a single Ti vacancy on TiSi2(001) (C49 structure, Si/Ti termination) (unreconstructed surface) was studied in RPBE (remark: not checked against measurements; a lower form of the defect may exist; may not be converged with the cell's size; uses lower magnetic states in which it wasn't relaxed; this ideal face wouldn't be stable in equilibrium), where its E_form^eff (T = 300 °C, vs. bulk crystal at exact stoichiometry) equals 0.53 eV.
Within DFT-PBEsol, the La vacancy on La-terminated C15 Al2La(111) (ideal cut) (remark: not checked against measurements; another, rearranged cut of this plane is lower; this ideal face wouldn't be stable in equilibrium) is found to have an E_form^eff (T = 300 °C, vs. bulk crystal at exact stoichiometry) of 0.16 eV.
Interstitial aluminum (Al_{i}) in Al1 Os1 (Pm-3m, cubic) was studied in RPBE (remark: not checked against measurements; uses lower magnetic states in which it wasn't relaxed), where its defect formation energy (effective), E_f^eff, for the on-stoichiometry crystal at 300 °C equals 5.52 eV.
Within RPBE, the Li vacancy on Li-terminated L12 Al3Li(100) (top atoms rearranged into the most stable geometry found in the bulk-terminated surface cell) (remark: not checked against measurements; its lowest form is Al vacancy plus Al on Li's site; this form of the face wouldn't be stable in equilibrium) is found to have an E_form^eff (T = 300 °C, vs. bulk crystal at exact stoichiometry) of 0.22 eV.
the Ni vacancy on Si-terminated MnP-type NiSi(011) (ideal cut, lowest-energy termination) was studied in RPBE (remark: not checked against measurements), where its E_form^eff (T = 300 °C, vs. bulk crystal at exact stoichiometry) equals 0.72 eV.
Within DFT-r2SCAN, interstitial silicon (Si_{i}) in Lu1 Si1 (Cmcm, orthorhombic) (remark: not checked against measurements) is found to have a defect formation energy (effective), E_f^eff, for the on-stoichiometry crystal at 300 °C of 3.51 eV.
Within DFT-PBEsol, the Si adatom on the Si-terminated (021) surface of C49 ZrSi2 (unreconstructed surface) (remark: not checked against measurements; another, rearranged cut of this plane is lower; this ideal face wouldn't be stable in equilibrium) is found to have an E_form^eff (T = 300 °C, vs. bulk crystal at exact stoichiometry) of -0.43 eV.
Within RPBE, interstitial tantalum (Ta_{i}) in Al3 Ta1 (I4/mmm, tetragonal) (Strukturbericht D0_22) (remark: not checked against measurements; its lowest form is Ta on Al's site plus Al interstitial) is found to have a defect formation energy (effective), E_f^eff, for the on-stoichiometry crystal at 300 °C of 4.98 eV and a binding energy (positive if bound) for Ta on Al's site and Al interstitial of 0.11 eV.
the Ru vacancy on the Al-terminated (001) surface of Os2Al3-type Ru2Al3 (bulk-truncated surface, most stable termination) was studied in DFT-r2SCAN (remark: not checked against measurements; uses lower magnetic states in which it wasn't relaxed), where its E_form^eff (T = 300 °C, vs. bulk crystal at exact stoichiometry) equals 1.56 eV.
Within DFT-r2SCAN, V_Rh–V_Si complex in Rh1 Si1 (Pnma, orthorhombic) (remark: this method missed its lab check on diffusion in compounds) is found to have a defect formation energy (effective), E_f^eff, for the on-stoichiometry crystal at 300 °C of 3.41 eV.
Within RPBE, the Al vacancy on Al/Lu-terminated C15 Al2Lu(110) (bulk-truncated surface, most stable termination) (remark: not checked against measurements; its lowest form is Al vacancy plus Al on Lu's site plus Lu on Al's site; this ideal face wouldn't be stable in equilibrium) is found to have an E_form^eff (T = 300 °C, vs. bulk crystal at exact stoichiometry) of 0.69 eV.
Within RPBE, the Nb adatom on NbSi2(10-10) (C40 structure, Si-terminated) (top atoms rearranged into the most stable geometry found in the bulk-terminated surface cell) (remark: not checked against measurements; its lowest form is Nb on Si's site plus Si adatom) is found to have an E_form^eff (T = 300 °C, vs. bulk crystal at exact stoichiometry) of 1.34 eV.
the Zr adatom on Al-terminated D023 Al3Zr(110) (bulk-truncated surface, most stable termination) was studied in DFT-PBEsol (remark: not checked against measurements; its lowest form is Zr on Al's site plus Al adatom), where its E_form^eff (T = 300 °C, vs. bulk crystal at exact stoichiometry) equals 1.55 eV.
Within RPBE, the Ti adatom on the Al termination of DO22 Al3Ti(101) (bulk-truncated surface, most stable termination) (remark: not checked against measurements; its lowest form is Ti on Al's site plus Al adatom; uses lower magnetic states in which it wasn't relaxed) is found to have an E_form^eff (T = 300 °C, vs. bulk crystal at exact stoichiometry) of 1.31 eV.
the Si adatom on the Si-terminated (100) surface of FeB-type HfSi (bulk-truncated surface, most stable termination) was studied in RPBE (remark: not checked against measurements; uses lower magnetic states in which it wasn't relaxed; this ideal face wouldn't be stable in equilibrium), where its E_form^eff (T = 300 °C, vs. bulk crystal at exact stoichiometry) equals -0.10 eV.
Al_Cu–V_Cu defect complex in Al1 Cu3 (Pmmn, orthorhombic) (a < b setting) was studied in DFT-PBEsol (remark: the same calculation in r2SCAN missed its lab check on diffusion in compounds), where its defect formation energy (effective), E_f^eff, for the on-stoichiometry crystal at 300 °C equals 1.36 eV.